Calculated properties

When BaZrO3 perovskite with 2 Nd on Ba sites and 1 barium vacancy per 8 f.u. (lowest-energy atomic arrangement found, Pmm2 after optimization at zero stress) is calculated with DFT (LDA) (remark: not checked against measurements; 4f levels left out), the computed band gap is 3.54 eV.
We ran HSE06 on r2SCAN+rVV10 geometries on Ga and Gd co-doped wurtzite AlN (4.17% and 4.17% of cation sites, respectively) (zero pressure, one Al44Ga2Gd2N48 SQS) (remark: this method missed its lab check; 4f levels left out) and found that its computed band gap (counting any defect levels) is 5.15 eV.
We ran HSE06 on r2SCAN+rVV10 geometries on polar orthorhombic (Pca21) ZrO2 with Er on 6.25% of the cation sites and compensating vacancies on 1.56% of the O sites (Zr30Er2O63 SQS (one configuration), (111) film strained biaxially by -2%, collective polarization reversal, o-t-o path) (remark: 4f levels left out) and found that its computed band gap (at the transition state) is 5.16 eV.
When SnS2 under PtSSe (Se-Pt-S from the bottom), AbC BaC-stacked bilayer (site letters run upward, cations lowercase and anions uppercase, layers constrained to equal in-plane lattice constants) is calculated with rev-vdW-DF2 (remark: not checked against measurements), the computed band gap is 0.24 eV.
When antipolar orthorhombic Pbca Hf0.5Zr0.5O2 with a gallium cation fraction of 12.5% and a compensating oxygen-vacancy concentration of 3.12% of O sites (εxx = εyy = +2% referred to the polar phase's (001) plane, this phase's own lowest-energy orientation, one SQS realization, Hf14Zr14Ga4O62) is calculated with r2SCAN+rVV10 (remark: not checked against measurements), the computed band gap (counting any defect levels) is 4.19 eV.
When silver-doped Hf0.5Zr0.5O2, monoclinic P21/c polymorph, 6.25% cation-site substitution, 4.69% of O sites vacant as compensation (zero pressure, one Hf15Zr15Ag2O61 SQS) is calculated with HSE06 on r2SCAN+rVV10 geometries (remark: not checked against measurements), the computed band gap (counting any defect levels) is 3.86 eV.
When antipolar ZrO2 (orthorhombic, Pbca, No. 61) with site occupancies of 3.12% Al (cation) and 1.56% H (anion) (zero pressure, one Zr31AlO63H SQS) is calculated with HSE06 on r2SCAN+rVV10 geometries (remark: not checked against measurements), the computed band gap (counting any defect levels) is 5.32 eV.
We ran HSE06 on r2SCAN+rVV10 geometries on parallel-stacked CdI2-type ZnBr2-on-PtSe2 bilayer, AbC BcA (site letters run upward, cations lowercase and anions uppercase, layers constrained to equal in-plane lattice constants) (remark: not checked against measurements) and found that its computed band gap is 1.96 eV.
When antipolar o-HfO2 (Pbca) with 3.12% of cation sites occupied by Mg and 6.25% by Nb (zero pressure, one Hf29Nb2MgO64 SQS) is calculated with DFT (PBEsol) (remark: not checked against measurements), the computed band gap (counting any defect levels) is 3.16 eV.
When B3-type GaN with cation-site occupancies of 12.5% Mg and 12.5% Ge (zero pressure, one Ga36Mg6Ge6N48 SQS) is calculated with DFT (LDA) (remark: the same calculation in HSE06 missed its lab check), the computed band gap (counting any defect levels) is 1.64 eV.
When t-phase Hf0.5Zr0.5O2 (P42/nmc) with 3.12% Zn (cation-site basis) and 1.56% compensating O vacancies (O-site basis) (εxx = εyy = 0% referred to the polar phase's (111) plane, this phase's own lowest-energy orientation, one SQS realization, Zr16Hf15ZnO63) is calculated with HSE06 on r2SCAN+rVV10 geometries (remark: not checked against measurements), the computed band gap (counting any defect levels) is 5.71 eV.
We ran DFT (PBEsol) on Hf-doped wurtzite AlN with Hf on 6.25% of cation sites and charge-compensating vacancies on 2.08% of cation sites ((0001) film, equibiaxial strain -1%, one SQS realization, cell contents Al44Hf3N48) (remark: the same calculation in HSE06 missed its lab check) and found that its computed band gap (counting any defect levels) is 2.58 eV.
When Sr and Sn co-doped wurtzite GaN (16.7% and 16.7% of cation sites, respectively) (zero pressure, one Ga32Sr8Sn8N48 SQS) is calculated with HSE06 on r2SCAN+rVV10 geometries (remark: this method missed its lab check), the computed band gap (counting any defect levels) is 1.26 eV.
When a bilayer of HfSSe (S-Hf-Se from the bottom) in AbC BaC stacking (stacking order: bottom → top, anions: uppercase) is calculated with rev-vdW-DF2 (remark: not checked against measurements), the computed band gap is 0.64 eV.
When a HfSSe/ZrS2 van der Waals bilayer in AbC BcA stacking, upper HfSSe layer with Se facing ZrS2, S facing vacuum and Hf in between (site letters run upward, cations lowercase and anions uppercase, layers constrained to equal in-plane lattice constants) is calculated with HSE06 on r2SCAN+rVV10 geometries (remark: not checked against measurements), the computed band gap is 1.27 eV.
When ZnO:Be (25 cat%), layered hexagonal structure with the layers fixed flat (on a wurtzite-phase (0001) template at 0% epitaxial strain, single quasirandom Zn36Be12O48 supercell) is calculated with HSE06 on r2SCAN+rVV10 geometries (remark: this method missed its lab check), the computed band gap (counting any defect levels) is 3.50 eV.